Computed values

* hexagonal lanthanum oxide, complex formed by a lanthanum vacancy and a hafnium-on-lanthanum substitution, charge -2, on the O site with 4 La at 2.37 to 2.45 Å, atom: O with 1 Hf at 2.09 Å and 3 La at 2.48 to 2.72 Å, 2.1 Å from the defect: r2SCAN meta-GGA net Bader charge on O in the ground state -1.39 e, O Bader charge variation ΔQ with respect to the perfect lattice 0.05 e
* α-quartz SiO2(0001) with a geminal silanol surface concentration of 9.7 × 10¹⁴ cm⁻², surface O atom (bonded to 2 Si, and to C of the adsorbate; 1.4 Å below the adsorbate-free surface's top heavy atom) beside intact adsorbed CH2, at a coverage of 0.70/nm²: r2SCAN on r2SCAN+rVV10 geometries (remark: at best metastable, as a reacted form is lower) O Bader charge (ground state) -1.45 e, q_Bader(O) with the core hole (hole charge included) -0.86 e
* HfZrO4 (Pc), C on O's site next to Ti on Hf's site, polar orthorhombic phase, Hf and Zr in alternate (001) planes, charge +2, on the O site with 2 Hf at 2.04 to 2.13 Å and 1 Zr at 2.17 Å: r2SCAN meta-GGA Q_O (Bader, single atom at r = 3.0 Å from the defect centre) -1.32 e, Q_O (Bader, single atom at r = 3.1 Å from the defect centre) -1.32 e, Q_Zr (Bader, single atom at r = 3.2 Å from the defect centre) 2.68 e, mean Bader charge on 3 O atoms at 3.2 Å from the defect centre -1.32 e, Q_O (Bader, single atom at r = 3.4 Å from the defect centre) -1.34 e, mean Bader charge on 2 O atoms at 3.5 Å from the defect centre -1.33 e
* monoclinic hafnium oxide, complex formed by a lithium interstitial defect and a hafnium vacancy, charge state -1: r2SCAN meta-GGA Q_O (Bader, single atom at r = 1.9 Å from the defect centre) -1.27 e, Q_O (Bader, single atom at r = 2.0 Å from the defect centre) -1.34 e, Q_O (Bader, single atom at r = 2.1 Å from the defect centre) -0.71 e, Q_O (Bader, single atom at r = 2.2 Å from the defect centre) -1.33 e, Q_O (Bader, single atom at r = 2.3 Å from the defect centre) -0.75 e, Q_O (Bader, single atom at r = 2.5 Å from the defect centre) -1.32 e
* adsorbate-free Cu(111), O atom (in C4O4W; bonded to C; one of 4 alike) of the adsorbed product of the step W(CO)5* → W(CO)4* + CO* (earlier: W(CO)6 dissociates at its bond to CO), at a coverage of 1.14/nm²: r2SCAN on r2SCAN+rVV10 geometries (remark: the product may have lower forms) O Bader charge (ground state) -1.14 e, q_Bader(O) with the core hole (hole charge included) -0.74 e, number of electrons gained by the adsorbate on core-hole formation from Bader analysis, which overestimates the charge transfer 0.86, max–min spread in initial-state O 1s chemical shifts among like atoms 0.25 eV
* hydroxylated anatase TiO2(001), with 4.7 terminal OH per nm², surface O atom (bonded to H and Ti, and to Mo of the adsorbate; 0.4 Å above the adsorbate-free surface's top heavy atom) beside the adsorbed product of the step O-H* + MoO2Cl2 → O-MoO2Cl* + HCl, coverage 0.78 per nm²: r2SCAN on r2SCAN+rVV10 geometries (remark: the real surface's full reconstruction is left out; the product may have lower forms) O Bader charge (ground state) -1.26 e, q_Bader(O) with the core hole (hole charge included) -0.84 e
* clean GaN(10-10) slab, O atom (bonded to O, and to Ga of the surface) of intact adsorbed O3, at a coverage of 1.01/nm²: r2SCAN on r2SCAN+rVV10 geometries (remark: at best metastable, as a reacted form is lower; less sure, as electrons probably drifted into a level that the hole pulls down) q_Bader(O) with the core hole (hole charge included) -0.30 e, number of electrons gained by the adsorbate on core-hole formation from Bader analysis, which overestimates the charge transfer 0.42
* monoclinic zirconia (P21/c, #14), gold-on-zirconium substitution, charge -3, atom: O with 3 Zr at 2.05 to 2.16 Å, 2.4 Å from the defect: r2SCAN meta-GGA net Bader charge on O in the ground state -1.31 e, O Bader charge variation ΔQ with respect to the perfect lattice 0.05 e
* beta-gallium oxide (C2/m, #12), complex formed by a hydrogen interstitial defect and a tin-on-gallium substitution, q = 0, 6-fold coordinated Ga site, host Ga–O bond lengths 1.94–2.07 Å: r2SCAN meta-GGA mean Bader charge on 2 O atoms at 3.5 Å from the defect centre -1.30 e, mean Bader charge on 2 Ga atoms at 3.9 Å from the defect centre 2.00 e, Q_Ga (Bader, single atom at r = 4.2 Å from the defect centre) 1.99 e
* hydroxylated α-Al2O3(0001), with 15.3 bridging OH per nm², O atom (in C4H10O2Sb; bonded to C and Sb; accepting an H bond from O; one of 2 alike) of the adsorbed product of the step O-H* + Sb(OEt)3 → O-Sb(OEt)2* + EtOH, coverage 0.73 per nm²: r2SCAN on r2SCAN+rVV10 geometries (remark: the product may have lower forms; less sure, as electrons probably drifted into a level that the hole pulls down) q_Bader(O) with the core hole (hole charge included) -0.72 e, number of electrons gained by the adsorbate on core-hole formation from Bader analysis, which overestimates the charge transfer 0.18
* cubic Y2O3 (Ia-3), Ge on Y's site next to Si on Y's site, charge 0, on the Y site with 6 O at 2.25 to 2.33 Å and the Y site with 6 O at 2.28 Å, atom: O with 1 Si at 1.65 Å and 2 Y at 2.46 to 2.54 Å, 1.6 Å from the defect: r2SCAN meta-GGA net Bader charge on O in the ground state -1.59 e, O Bader charge variation ΔQ with respect to the perfect lattice -0.12 e
* additional O atom in a-W2N, one cell, lowest-energy site, 5 × W at 2.08, 2.22, 2.30, 2.37, 2.46 Å: r2SCAN meta-GGA (remark: a most stable site has a host atom moved to another place, and a lower one may have been missed; a learned potential made the glass) Bader charge on O -1.22 e, approximate volume change per added O atom 1.9 Å³, max. host atom displacement (N moves most) 3.60 Å
* bixbyite (Ia-3) In2O3 with a hydroxylated (111) face carrying bridging OH at an areal density of 3.4 nm⁻², surface O atom (bonded to H and In, and to In of the adsorbate; 0.8 Å above the adsorbate-free surface's top heavy atom) beside the adsorbed product of the step O-InMe2* + H2O → O-InMe(OH)* + CH4 (earlier: InMe3 binds at O-H and loses Me as CH4), at a coverage of 0.56/nm²: r2SCAN on r2SCAN+rVV10 geometries (remark: the product may have lower forms) O Bader charge (ground state) -1.27 e, q_Bader(O) with the core hole (hole charge included) -0.80 e
* bare W(110), O atom (bonded to O) of intact adsorbed O2, coverage 0.88 per nm²: r2SCAN on r2SCAN+rVV10 geometries (remark: at best metastable, as a reacted form is lower) O Bader charge (ground state) -0.19 e, q_Bader(O) with the core hole (hole charge included) -0.15 e, number of electrons gained by the adsorbate on core-hole formation from Bader analysis, which overestimates the charge transfer 0.84
* hafnon (hafnium silicate), complex formed by a silicon-on-hafnium antisite and a phosphorus-on-silicon substitution, charge state +1: r2SCAN meta-GGA Q_O (Bader, single atom at r = 3.1 Å from the defect centre) -1.48 e, mean Bader charge on 2 O atoms at 3.4 Å from the defect centre -1.56 e, mean Bader charge on 2 Si atoms at 4.1 Å from the defect centre 3.18 e, Q_Si (Bader, single atom at r = 4.3 Å from the defect centre) 3.18 e, Q_Hf (Bader, single atom at r = 4.8 Å from the defect centre) 2.74 e